Simulation summary

When a neutral P-on-Ga antisite (P_Ga) in cubic ordered Al0.25Ga0.75P (space group P-43m) (32-atom supercell, referenced to the pure elements) is calculated with SCAN (remark: doubtful: it includes the strain energy of another functional's geometry), the defect formation enthalpy ΔH_f is 3.12 eV. We ran r2SCAN+rVV10 on a neutral missing O atom (v_O) (next to 1 Zr) in tetragonal ordered PbZr0.5Ti0.5O3 (space group P4mm) (30-atom supercell, referenced to the pure elements) and found that its defect formation enthalpy ΔH_f is 5.59 eV. When a neutral Mg vacancy (site 2 of 3) in Mg3Zn4S6Se (space group P1) (28-atom cell, from the pure elements) is calculated with DFT (PBEsol), the defect formation enthalpy ΔH_f is 5.69 eV. When a neutral Nb-on-Ta antisite (Nb_Ta) in monoclinic TaNbO5 (space group C2/m) (28-atom supercell, referenced to the pure elements) is calculated with PET-OMat-S (machine-learned potential), the defect formation enthalpy ΔH_f is 1.19 eV. We ran DFT (PBE) on a neutral missing Si atom (v_Si) in monoclinic SiGe2N4 (space group P21/m) (28-atom supercell, referenced to the pure elements) (remark: doubtful: it includes the strain energy of another functional's geometry) and found that its defect formation enthalpy ΔH_f is 10.84 eV. When a neutral missing Ag atom (v_Ag) in orthorhombic CaAg (space group Cmcm) (24-site supercell, μ_Ca at the Ca-rich limit) is calculated with DFT (PBEsol), the defect formation enthalpy ΔH_f is 0.37 eV. When a neutral missing S atom (v_S) (site 2 of 3) in monoclinic Ta2PdS6 (space group C2/m) (27-atom supercell, referenced to the pure elements) is calculated with PET-OMat-S (machine-learned potential) (remark: doubtful: it includes the strain energy of another functional's geometry), the defect formation enthalpy ΔH_f is 2.07 eV. When a neutral Mg-on-Zn antisite (Mg_Zn) in trigonal ordered Mg0.5Zn0.5O (space group P3m1) (36-atom supercell, referenced to the pure elements) is calculated with DFT (PBE) (remark: doubtful: it includes the strain energy of another functional's geometry), the defect formation enthalpy ΔH_f is -2.10 eV. When a neutral missing Mo atom (v_Mo) (site 3 of 3) in monoclinic ordered W0.25Mo0.75S0.5Se1.5 (space group Cm) (24-atom supercell, referenced to the pure elements) is calculated with r2SCAN+D3(BJ), the defect formation enthalpy ΔH_f is 5.35 eV. We ran PET-OMat-S (machine-learned potential) on a neutral Ga-on-Al antisite (Ga_Al) (next to 2 As and 2 P) in orthorhombic ordered Ga0.25Al0.75P0.25Sb0.25As0.5 (space group Amm2) (32-atom supercell, referenced to the pure elements) and found that its defect formation enthalpy ΔH_f is 0.36 eV. We ran r2SCAN meta-GGA on a neutral missing Si atom (v_Si) (site 4 of 7) in monoclinic ordered Sn0.125Si0.875C (space group Pm) (32-atom supercell, referenced to the pure elements) (remark: doubtful: it includes the strain energy of another functional's geometry) and found that its defect formation enthalpy ΔH_f is 7.29 eV. We ran SevenNet-l3i5 (machine-learned potential) on a neutral missing O atom (v_O) (4-fold site) in A-type Y2O3 (space group P-3m1) (30-site supercell, μ_O at the O-rich limit) and found that its defect formation enthalpy ΔH_f is 6.86 eV. When a neutral Si-on-Sn antisite in SnSi5 (space group I-4m2) (30-atom cell, Si-rich) is calculated with RPBE (remark: doubtful: it includes the strain energy of another functional's geometry), the defect formation enthalpy ΔH_f is -0.11 eV. When a neutral missing Se atom (Va_Se) in trigonal WVS3Se (space group P3m1) (24-atom supercell, referenced to the pure elements) is calculated with r2SCAN meta-GGA (remark: doubtful: it includes the strain energy of another functional's geometry), the defect formation enthalpy ΔH_f is 2.46 eV. We ran DFT-LDA on a neutral missing Se atom (v_Se) in orthorhombic ordered MoS1.5Se0.5 (space group Pmn21) (24-atom supercell, referenced to the pure elements) (remark: doubtful: it includes the strain energy of another functional's geometry) and found that its defect formation enthalpy ΔH_f is 2.88 eV. We ran rev-vdW-DF2 on neutral interstitial Li (Li_i) in molybdenite (MoS2) (space group P63/mmc) (24-site supercell, μ_S at the S-rich limit) and found that its defect formation enthalpy ΔH_f is -0.65 eV. When neutral interstitial H (H_i) in monoclinic In2GeSiO7 (space group Cm) (33-atom supercell, referenced to the pure elements) is calculated with DFT (PBE), the defect formation enthalpy ΔH_f is 0.61 eV. We ran PET-OMat-S (machine-learned potential) on neutral interstitial Sb (Sb_i) in cubic ordered AlSb0.75P0.25 (space group P-43m) (32-atom supercell, referenced to the pure elements) and found that its defect formation enthalpy ΔH_f is 2.81 eV. When a neutral Si interstitial in SiC (space group P3m1) (40-atom cell, Si-rich) is calculated with PET-OMat-S (machine-learned potential), the defect formation enthalpy ΔH_f is 8.21 eV. We ran RPBE on a neutral N vacancy (site 1 of 2) in beta-Si3N4 (space group P63/m) (28-atom cell, Si-rich) (remark: doubtful: it includes the strain energy of another functional's geometry) and found that its defect formation enthalpy ΔH_f is 3.62 eV. When a neutral S-on-Se antisite (S_Se) in hexagonal ordered GaSe0.5S0.5 (space group P-6m2) (32-atom supercell, referenced to the pure elements) is calculated with PET-OMat-S+D3(BJ) (machine-learned potential), the defect formation enthalpy ΔH_f is -0.36 eV. When a neutral missing Mg atom (v_Mg) (next to 2 Ca and 10 Mg) in hexagonal CaMg14Nb (space group P-6m2) (48-atom supercell, referenced to the pure elements) is calculated with DFT (PBEsol), the defect formation enthalpy ΔH_f is 0.71 eV. When a neutral missing Ti atom (v_Ti) in tetragonal Ba2TiO4 (space group I4/mmm) (35-atom supercell, referenced to the pure elements) is calculated with DFT (PBEsol), the defect formation enthalpy ΔH_f is 14.16 eV. When a neutral Ga-on-Sc antisite in ScCu2GaO4 (space group P-3m1) (32-atom cell, from the pure elements) is calculated with r2SCAN+D3(BJ)-ATM, the defect formation enthalpy ΔH_f is 4.46 eV. We ran LAK on a neutral Sb-on-Al antisite (Sb_Al) (site 4 of 6) in triclinic ordered AlAs0.5Sb0.5 (space group P1) (24-atom supercell, referenced to the pure elements) (remark: doubtful: it includes the strain energy of another functional's geometry) and found that its defect formation enthalpy ΔH_f is 2.63 eV. When a neutral missing Zr atom (v_Zr) in trigonal Hf2ZrC3 (space group P-3m1) (24-atom supercell, referenced to the pure elements) is calculated with DFT (PBEsol), the defect formation enthalpy ΔH_f is 9.61 eV. We ran DFT (PBEsol) on a neutral missing N atom (v_N) (site 8 of 8) in monoclinic TaW7N8 (space group Pm) (32-atom supercell, referenced to the pure elements) and found that its defect formation enthalpy ΔH_f is 0.74 eV. We ran PET-OMat-S (machine-learned potential) on a neutral As interstitial in zinc-blende GaAs (space group F-43m) (32-atom cell, As-rich) and found that its defect formation enthalpy ΔH_f is 3.16 eV. When a neutral Mo-on-Nb antisite (Mo_Nb) in trigonal NbMo2S3Se3 (space group P3m1) (36-atom supercell, referenced to the pure elements) is calculated with PET-OMAD-S (machine-learned potential) (remark: doubtful: it includes the strain energy of another functional's geometry), the defect formation enthalpy ΔH_f is 0.38 eV. We ran SCAN on a neutral Ge-on-Zr antisite (Ge_Zr) (8-fold site) in tetragonal Zr3GeO8 (space group I-42m) (24-atom supercell, referenced to the pure elements) (remark: doubtful: it includes the strain energy of another functional's geometry) and found that its defect formation enthalpy ΔH_f is 9.06 eV. When a neutral missing N atom (v_N) (next to 3 Ti and 3 Zr) in trigonal HfZrTiN3 (space group P3m1) (24-atom supercell, referenced to the pure elements) is calculated with vdW-DF-C09 (remark: doubtful: it includes the strain energy of another functional's geometry), the defect formation enthalpy ΔH_f is 4.03 eV. When a neutral Ge-on-Ti antisite (Ge_Ti) (8-fold site) in hexagonal Ti5Ge3 (space group P63/mcm) (32-site supercell, μ_Ti at the Ti-rich limit) is calculated with DFT (PBEsol), the defect formation enthalpy ΔH_f is 4.07 eV.